Simulation summary

Within r2SCAN+rVV10, Pt3NiTe8 (space group R-3m) is found to have an electronic DOS in a window of about ±0.4 eV centered on the Fermi energy of 0.360 states/eV per atom.
In2Al5P7 (space group R3m, rhombohedral) was studied in hybrid DFT (HSE06), where its E_form equals -0.59 eV/atom.